DFT results

HCOOH* + I* -> HCOO* + HI* on Mo (111) | harmonic transition-state theory on rev-vdW-DF2 (remark: this method missed its lab check on barriers) | log10 of the forward rate constant in s⁻¹ (200 °C, per site at unit coverages) -1.5 | log10 of the forward rate constant in s⁻¹ (300 °C, per site at unit coverages) 1.0 | log10 of the forward rate constant in s⁻¹ (400 °C, per site at unit coverages) 2.7 | log10 of the backward rate constant in s⁻¹ (300 °C, per site at unit coverages) 11.7
pristine Cu(111) compared to a-HfO2 with a surface OH density of 6.7 per nm², initial uptake of (cyclopentadienyl)tris(dimethylamido)hafnium after the inhibitor methanethiol (100 Pa; a layer with a one-molecule gap in each cell wherever it stays), precursor pressure at the surface 10 Pa | transition-state theory on r²SCAN+rVV10 (no better than guessing on published processes) (remark: this method missed its lab check on sticking probabilities; first steps on ideal surfaces, not a film's selectivity; one patch of a glass that a learned potential made; this approach missed its lab check on selectivity; uptake on HfO2 may be too low) | log10 of the uptake rate on Cu(111) over that on HfO2 (150 °C) -5.6
In–O bond cleavage in In(OH)2(H2O)-OIn(OH)2(H2O) (a cluster model of In2O3) by H3PO4 in aqueous solution, 3 added explicit waters, c(etchant) = 1 mol/L, via initial addition of the new group to the metal | PBE0-D3(BJ)/SMD//B3LYP-D4 (remark: this method missed its lab check; includes the metal's uptake of water; the metal may hold too few waters; forms with a further bridge, which can be much lower, were left out) | Gibbs energy of the reactant complex relative to the separated reactants (25 °C) -79.3 kJ/mol | Gibbs energy of the first transition state relative to the separated reactants (In-O forms, 25 °C) -52.9 kJ/mol | Gibbs energy of the first intermediate relative to the separated reactants (with the bond whole and a new group other than water on the metal, 25 °C) -64.9 kJ/mol | Gibbs energy of the second intermediate relative to the separated reactants (with the bond whole and a new group other than water on the metal, 25 °C) -92.0 kJ/mol | Gibbs energy of the third transition state relative to the separated reactants (In-O forms, 25 °C) -76.1 kJ/mol | Gibbs energy of the third intermediate relative to the separated reactants (with the bond whole and a new group other than water on the metal, 25 °C) -96.0 kJ/mol
ligand-exchange equilibrium [TaO(OH)3(H2O)2] + NH2OH ⇌ [Ta(NH2O)(OH)4(H2O)] + H2O in water, ligand, in any protonation state: hydroxylamine | DLPNO-CCSD(T)/CBS//B3LYP-D4 plus ωB97M-V/SMD solvation with no outer waters (remark: not checked against measurements, and ωB97M-V/SMD's mean absolute error on binding constants is 8.1 log units) | log10 of the equilibrium constant at 25 °C 2.5